DFT results

Task: estimate the r2SCAN + one-dimensional multiphonon theory with HSE06 coupling result for the complex formed by phosphorus at the carbon position and a hydrogen interstitial defect in 4H-carborundum [P6₃mc] (C site with quasi-cubic stacking, spin magnetic moments of 1 μB in the +1 charge state and 0 μB in the 0 charge state, with the +1 state in a metastable atomic configuration) (remark: one charge is never the lowest (negative U); such values missed their lab check badly, and real capture can be far faster).
Answer: σp(T = 300 K) for direct multiphonon capture of a hole at a defect of charge 0 4.6e-15 cm²

Task: estimate the DD-r2SCAN + one-dimensional multiphonon theory with HSE06 coupling result for B on Si's site next to P on Si's site in alpha-quartz SiO2 [P3221] (net spin 1 μB at charge -1 and 0 μB at charge -2, in a metastable form at charge -2) (remark: one charge is never the lowest (negative U); the pair isn't bound at some charges; one vibration describes it poorly; the repulsion is overstated; such values missed their lab check badly, and real capture can be far faster).
Answer: direct multiphonon electron capture cross-section at 300 K, charge state -1 1.1e-18 cm²